Calculated properties

Calculations on Ge2MgSc2 (P4/mbm) (sheared by +2.25% between the [001] and [110] axes) with OFR2 yield a calculated Eg of 0.00 eV.

Calculations on Br6OsTl (R-3m) with HSE06 yield a calculated Eg of 1.32 eV.

Calculations on Pd2Zn3 (P-3m1) with SCAN yield a calculated Eg of 0.00 eV.

With OFR2, we obtain for FeSbSe (P2_1/c) (-1.2% biaxial strain parallel to (001)) a calculated Eg of 0.62 eV.